Simulation summary

Ir(111), with a quarter layer of O in fcc hollows (2×2), surface Ir atom (bonded to 9 Ir, and to Cl of the adsorbate; 1.2 Å below the adsorbate-free surface's top heavy atom) beside intact adsorbed HCl, coverage 0.98 per nm²; r2SCAN+rVV10 (remark: at best metastable, as a reacted form is lower); minimum bond distance r_min(Ir–Ir) 2.71 angstrom; max. Ir-Ir bond distance 2.73 angstrom; Ir–Cl bond length to the adsorbate 2.54 angstrom